Simulation summary

* α-cristobalite SiO2(101) with 4.9 NH2 per nm², surface Si atom (bonded to 4 O; 3.0 Å below the surface's top heavy atom; one of 4 alike): r2SCAN+rVV10 (remark: one of several forms of this termination; the surface is metastable, as it has a lower form) length of the shortest silicon–oxygen bond 1.61 Å, longest Si–O bond length 1.62 Å